| formula | space group | functional | mean first-shell distance at the Hf site [angstrom] |
|---|---|---|---|
| Ge2HfCl7F | No. 8 | r²SCAN+rVV10 | 1.912 |
| Hf7Mn2 | C2/m | DFT (r2SCAN) | 3.098 |